LaInS2 (space group R-3m, #166) was studied in WC, where its directionally averaged hole effective mass (harmonic mean) equals 0.358 m0, its isotropic shear modulus μ (Hill approximation) equals 22.98 GPa, its modulus of elasticity (Hill average) equals 59.29 GPa, its C11 equals 78.01 GPa and its C12 equals 26.59 GPa.